First-principles data

Q: What does GGA-PBEsol give for a neutral N vacancy (site 4 of 6) in In2AlN3 (P3m1) (36-atom cell, from the pure elements)?
A: The formation energy E_f is 2.1 eV.

Q: What does HSE06 hybrid DFT give for the neutral point defect V_{Zn} in tetragonal zinc indium selenide (ZnIn2Se4) (P-42m, No. 111) (28-site supercell, all Δμ = 0 relative to the elemental phases) (remark: doubtful: it includes the strain energy of another functional's geometry)?
A: The formation energy E_f is 3.5 eV.

Q: What does GGA-PBEsol give for the neutral point defect V_{Zr} in tetragonal ZrRhPdAl (I-4m2, No. 119) (32-site supercell, all Δμ = 0 relative to the elemental phases)?
A: The formation energy E_f is 2.6 eV.

Q: What does MACE-MPA-0 (machine-learned potential) give for the neutral point defect Ga_{i} in tetragonal Ba2Ga3Al4Ge (P-4m2, No. 115) (40-site supercell, all Δμ = 0 relative to the elemental phases)?
A: The formation energy E_f is 1.8 eV.

Task: estimate the HSE06 hybrid DFT result for the neutral point defect V_{Sc} (6-fold site) in orthorhombic Sc3Fe4Ge2Si2 (Immm, No. 71) (33-site supercell, all Δμ = 0 relative to the elemental phases) (remark: not the ground state; doubtful: it includes the strain energy of another functional's geometry).
Answer: formation energy E_f 3.9 eV

Q: What does HSE06 hybrid DFT give for the neutral point defect V_{Mo} (next to 10 Mo and 4 Ta) in tetragonal TaMo2 (P4/mmm, No. 123) (24-site supercell, μ_Ta at the Ta-rich limit) (remark: doubtful: it includes the strain energy of another functional's geometry)?
A: The formation energy E_f is 3.9 eV.

Task: estimate the GGA-PBEsol result for the neutral point defect V_{As} in wurtzite aluminum arsenide (P63mc, No. 186) (48-site supercell, μ_As at the As-rich limit).
Answer: formation energy E_f 4.0 eV

Q: What does GGA-PBEsol give for a neutral Cu vacancy (next to 12 Cu) in RuCu5 (C2/m) (30-atom cell, Ru-rich)?
A: The formation energy E_f is 1.3 eV.

Q: What does r²SCAN+SOC give for a neutral Pt-on-Si antisite (5-fold site) in Ca2Pt4GaSi3 (P-4m2) (40-atom cell, from the pure elements) (remark: doubtful: it includes the strain energy of another functional's geometry)?
A: The formation energy E_f is 1.3 eV.

Q: What does GGA-PBEsol give for the neutral point defect V_{Ta} (site 2 of 2) in trigonal HfTaNbN3 (P3m1, No. 156) (48-site supercell, all Δμ = 0 relative to the elemental phases)?
A: The formation energy E_f is 2.2 eV.

Q: What does TPSS give for the neutral point defect V_{O} in pyrite-type cadmium peroxide (24-site supercell, μ_Cd at the Cd-rich limit) (remark: doubtful: it includes the strain energy of another functional's geometry)?
A: The formation energy E_f is -0.5 eV.

Task: estimate the r²SCAN+SOC result for a neutral Na-on-Tl antisite (next to 5 K, 1 Na and 6 Tl) in K8Na3Tl13 (R-3m) (24-atom cell, from the pure elements) (remark: doubtful: it includes the strain energy of another functional's geometry).
Answer: formation energy E_f 0.7 eV

Task: estimate the MACE-MPA-0 (machine-learned potential) result for the neutral point defect V_{Sr} in trigonal Sr3AuIn3Ge2 (P31m, No. 157) (27-site supercell, all Δμ = 0 relative to the elemental phases).
Answer: formation energy E_f 2.3 eV

Task: estimate the HSE06 hybrid DFT result for the neutral point defect Zn_{La} (3-fold site) in triclinic La2IrAgZn (P-1, No. 2) (30-site supercell, all Δμ = 0 relative to the elemental phases) (remark: doubtful: it includes the strain energy of another functional's geometry).
Answer: formation energy E_f 1.3 eV

Q: What does r²SCAN+SOC give for the neutral point defect V_{Ru} in tetragonal Hf2RuZn (P4/mmm, No. 123) (32-site supercell, all Δμ = 0 relative to the elemental phases)?
A: The formation energy E_f is 2.4 eV.

Q: What does PET-MAD-S 1.6 (machine-learned potential) give for the neutral point defect P_{i} in rhombohedral InGa4P2Sb3 (R3m, No. 160) (30-site supercell, all Δμ = 0 relative to the elemental phases)?
A: The formation energy E_f is 2.5 eV.

Task: estimate the PET-OMat-S (machine-learned potential) result for the neutral point defect H_{i} in orthorhombic V4C3 (Cmmm, No. 65) (28-site supercell, μ_C at the C-rich limit).
Answer: formation energy E_f -0.5 eV

Task: estimate the HSE06 hybrid DFT result for the neutral point defect V_{Y} (site 1 of 3) in tetragonal ordered YIn0.2Al0.8 (P4/mmm, No. 123) (40-site supercell, all Δμ = 0 relative to the elemental phases) (remark: doubtful: it includes the strain energy of another functional's geometry).
Answer: formation energy E_f 1.9 eV

Q: What does SevenNet-0 (machine-learned potential) give for the neutral point defect Cu_{i} in rhombohedral In6ReO12 (R-3, No. 148) (38-site supercell, all Δμ = 0 relative to the elemental phases)?
A: The formation energy E_f is 2.4 eV.

Task: estimate the r²SCAN+rVV10 result for a neutral Rb interstitial in RbNiInCl6 (P312) (27-atom cell, from the pure elements) (remark: doubtful: it includes the strain energy of another functional's geometry).
Answer: formation energy E_f -1.6 eV

Task: estimate the PET-MAD-S 1.6 (machine-learned potential) result for the neutral point defect V_{Ba} (18-fold site) in rhombohedral Ba3Cu3Si2 (R-3m, No. 166) (32-site supercell, all Δμ = 0 relative to the elemental phases).
Answer: formation energy E_f 1.1 eV

Q: What does r2SCAN meta-GGA give for a neutral Si vacancy in NpNi2Si2 (I4/mmm) (40-atom cell, from the pure elements) (remark: doubtful)?
A: The formation energy E_f is 2.0 eV.

Task: estimate the PET-MAD-S 1.6 (machine-learned potential) result for the neutral point defect V_{Ge} in tetragonal BaZn2AlGe (I4mm, No. 107) (25-site supercell, all Δμ = 0 relative to the elemental phases).
Answer: formation energy E_f 1.8 eV

Task: estimate the GGA-PBEsol result for the neutral point defect V_{Al} (site 1 of 3) in rhombohedral InGa3Al3N7 (R3m, No. 160) (42-site supercell, all Δμ = 0 relative to the elemental phases).
Answer: formation energy E_f 9.0 eV

Q: What does MACE-MPA-0 (machine-learned potential) give for the neutral point defect V_{Se} in trigonal W2SSeTe2 (P3m1, No. 156) (24-site supercell, all Δμ = 0 relative to the elemental phases) (remark: doubtful: it includes the strain energy of another functional's geometry)?
A: The formation energy E_f is 2.7 eV.

Task: estimate the GGA-PBEsol result for the neutral point defect V_{H} in orthorhombic sodium bifluoride (NaHF2) (Pnnm, No. 58) (32-site supercell, all Δμ = 0 relative to the elemental phases).
Answer: formation energy E_f 4.0 eV

Q: What does r²SCAN+SOC give for a neutral B-on-Zn antisite in Sc2Rh5ZnB2 (P4/mbm) (40-atom cell, from the pure elements) (remark: doubtful: it includes the strain energy of another functional's geometry)?
A: The formation energy E_f is 1.4 eV.

Q: What does AM05 give for the neutral point defect V_{Se} (site 1 of 2) in rhombohedral manganese selenide (MnSe) (R-3m, No. 166) (24-site supercell, μ_Se at the Se-rich limit) (remark: not the ground state; doubtful: it includes the strain energy of another functional's geometry)?
A: The formation energy E_f is 2.9 eV.

Q: What does rev-vdW-DF2 give for the neutral point defect Se_{Sn} in tetragonal LaSnSe (P4/nmm, No. 129) (24-site supercell, all Δμ = 0 relative to the elemental phases) (remark: doubtful: it includes the strain energy of another functional's geometry)?
A: The formation energy E_f is -1.1 eV.

Task: estimate the AM05 result for the neutral point defect V_{O} (site 2 of 4) in tetragonal Sr3HfNb2O9 (P4/mmm, No. 123) (30-site supercell, all Δμ = 0 relative to the elemental phases) (remark: doubtful: it includes the strain energy of another functional's geometry).
Answer: formation energy E_f 6.6 eV

Task: estimate the GGA-PBEsol result for the neutral point defect O_{i} in tetragonal Mg2YPd3 (P4/mmm, No. 123) (24-site supercell, all Δμ = 0 relative to the elemental phases).
Answer: formation energy E_f -4.0 eV

Task: estimate the r²SCAN+SOC result for the neutral point defect V_{Mo} in tetragonal MoPd6Zn (P4/mmm, No. 123) (32-site supercell, all Δμ = 0 relative to the elemental phases).
Answer: formation energy E_f 1.1 eV